DFT results

Formula; Space group; Case; Functional; Remark; Lattice thermal conductivity at 300 K with defect scattering from the mass difference only [W/m-K]
4H-SiC; P63mc; Sb on C's site, 4H polytype, hexagonal (h) C site, charge +1, no free-carrier scattering, 1e20 defects/cm³, averaged over directions; HSE06 (partly with r2SCAN force constants) + T-matrix and Boltzmann transport; "the same calculation in r2SCAN missed its lab check on dopants that give free carriers; from a small supercell, whose images affect the defect strongly"; 162